{"compound": "Ba2PtSb2 (barium platinum antimonide)", "space_group": "C2/m, No. 12", "system": "(112) face", "method": "r2SCAN+rVV10", "surface energy [J m⁻²]": 0.63}
{"compound": "intermetallic Y5Ga3 (10-11) surface", "space_group": "P63/mcm, No. 193", "method": "r2SCAN", "surface energy [J m⁻²]": 1.16}
{"compound": "YAl3N4 (yttrium aluminum nitride)", "space_group": "Cm, No. 8", "system": "(11-1) face", "method": "r2SCAN", "surface energy [J m⁻²]": 1.44}
{"compound": "Y5Te4Se (001) surface", "space_group": "I4/m, No. 87", "method": "r2SCAN+rVV10", "surface energy [J m⁻²]": 0.62}
{"compound": "hexagonal La2O2S (01-11) surface", "space_group": "P-3m1, No. 164", "method": "r2SCAN", "surface energy [J m⁻²]": 0.63}
{"compound": "Bi17In6AsO36 (110) surface", "space_group": "P1, No. 1", "method": "r2SCAN", "surface energy [J m⁻²]": 0.31}
{"compound": "intermetallic Y3In5 (112) surface", "space_group": "Cmcm, No. 63", "method": "r2SCAN", "surface energy [J m⁻²]": 0.99}
{"compound": "ScCo3Si2 (scandium cobalt silicide)", "space_group": "P6/mmm, No. 191", "system": "(30-31) face, spin-restricted", "method": "r2SCAN", "surface energy [J m⁻²]": 2.41}
{"compound": "MgNi4O6 (magnesium nickel oxide)", "space_group": "Cmcm, No. 63", "system": "(025) face", "method": "r2SCAN", "surface energy [J m⁻²]": 1.35}
{"compound": "UHfNb2C4", "space_group": "P2/m", "system": "(10-1) surface", "method": "r2SCAN", "surface energy [J m⁻²]": 1.78}
{"compound": "MgGa2GeN4", "space_group": "Pmn21", "system": "(010) surface", "method": "r2SCAN+rVV10", "surface energy [J m⁻²]": 2.02}
{"compound": "Sr2FeIrO6 (strontium iron iridium oxide)", "space_group": "P-1, No. 2", "system": "(111) face", "method": "r2SCAN", "surface energy [J m⁻²]": 1.32}
{"compound": "Ti8C3N2", "space_group": "R-3m", "system": "(01-12) surface", "method": "r2SCAN", "surface energy [J m⁻²]": 2.00}
{"compound": "AsN9 (010) surface", "space_group": "P21/c, No. 14", "method": "r2SCAN+rVV10", "surface energy [J m⁻²]": 0.18}
{"compound": "rutile RhO2 (210) surface", "method": "r2SCAN", "surface energy [J m⁻²]": 1.78}
{"compound": "Ti2AgBe2", "space_group": "P4/mbm", "system": "(310) surface", "method": "r2SCAN", "surface energy [J m⁻²]": 2.38}